Calculated properties

formula  system  functional  remark  result
cleavage of the Si–O bond by aqueous HF2⁻ in the Si(OSiH3)F2-OSiH3 cluster model of SiO2  no added explicit waters, c(etchant) = 1 mol dm⁻³, via an associative pathway  LC-ωPBE-D3(BJ)/SMD//B3LYP-D4  this method missed its lab check; with so few waters the separated reactants lie too high, so the etchant seems too reactive  ΔG(TS3, Si–O cleavage) vs. separated reactants at 25 °C 4.6 kJ/mol; ΔG of the product complex vs. separated reactants (25 °C) -16.9 kJ/mol
F⁻-assisted hydrolysis of the Si–O bond in Si(OSiH3)2F-OSiH3 (SiO2 cluster model) in aqueous solution  with 3 extra explicit water molecules and 1 M etchant, via an associative route  PBE0-D3(BJ)/SMD//B3LYP-D4  this method missed its lab check; in ωB97M-V/SMD it lies below a neighboring minimum, so is no barrier from that side  ΔG(TS3, 2 H transfers) vs. separated reactants at 25 °C 48.5 kJ/mol